DFT results

r2SCAN+rVV10 gives Ge3F8 (P21/c) a hole mass along the b-axis of 2.3 m_e, a hole effective mass mh* at 7° from the (001) normal of 2.5 m_e and an effective mass of holes at 7° to the a-axis of 8.6 m_e. r2SCAN+rVV10 predicts that Cs3Rb2TlBr6 (C2/m) has an effective hole mass along the crystallographic c axis of 2.5 m_e and a hole mass along the b-axis of 2.6 m_e. r2SCAN+U gives Li2CdUCl8 (P2/m) an effective mass of holes at 3° to the c-axis of 12 m_e and a hole effective mass at 3 degrees from the direction perpendicular to the bc plane of 25 m_e. r2SCAN predicts that YAuOTe (Cmme) has a m*h,a of 0.22 m_e, a hole mass along the b-axis of 0.38 m_e and an effective hole mass along the crystallographic c axis of 1.9 m_e. r2SCAN+rVV10 gives Ca3GdSb3 (Cc) a hole mass along the b-axis of 0.26 m_e, a hole effective mass at 2° from [10−1] of 0.35 m_e and a hole effective mass at 8° from [101] of 0.36 m_e. r2SCAN gives LaGa2AlS6 (C2/c) a hole effective mass at 9 degrees from the direction perpendicular to the bc plane of 0.63 m_e, a hole mass along the b-axis of 1.5 m_e and an effective mass of holes at 9° to the c-axis of 2.9 m_e. r2SCAN gives AgTeO4 (Pca21) a m*h,a of 1.8 m_e, a hole mass along the b-axis of 2.5 m_e and an effective hole mass along the crystallographic c axis of 2.6 m_e. r2SCAN+rVV10 predicts that Rb2BeTiSe4 (Fddd) has a m*h,a of 0.58 m_e, a hole mass along the b-axis of 1.0 m_e and an effective hole mass along the crystallographic c axis of 11 m_e. r2SCAN+rVV10 predicts that Rb3Os2Br9 (P63/mmc) has a basal-plane hole effective mass of 4.7 m_e and an effective hole mass along the crystallographic c axis of 2.8 m_e. r2SCAN+rVV10 gives C12H20N2O2S (P21) a m*h,a of 3.8 m_e and a hole mass along the b-axis of 15 m_e. r2SCAN gives ordered AgTe0.5S1.5 (Cc) a hole mass along the b-axis of 1.4 m_e, a m*h,a of 1.4 m_e and a hole effective mass mh* normal to the (001) plane of 5.0 m_e. r2SCAN+rVV10 predicts that C6H10S2 (P21/c) has an effective mass of holes at 2° to the a-axis of 0.91 m_e, a hole mass along the b-axis of 2.5 m_e and a hole effective mass mh* at 2° from the (001) normal of 8.5 m_e. r2SCAN predicts that Ba2CdB6O12 (R-3) has a basal-plane hole effective mass of 2.5 m_e and an effective hole mass along the crystallographic c axis of 8.1 m_e. r2SCAN+rVV10 gives Na2Ag2CaCl6 (C2/m) an effective mass of holes at 11° to the c-axis of 2.6 m_e, a hole mass along the b-axis of 8.5 m_e and a hole effective mass at 11 degrees from the direction perpendicular to the bc plane of 9.9 m_e. r2SCAN predicts that K2InSi4O10(OH) (P21/m) has a hole mass along the b-axis of 3.6 m_e and an effective mass of holes at 2° to the c-axis of 14 m_e. r2SCAN+U+rVV10 gives Mn2FeI6 (C2/m) a hole mass along the b-axis of 0.98 m_e, a hole effective mass at 7° from [10−1] of 2.4 m_e and a hole effective mass at 9° from [101] of 5.6 m_e.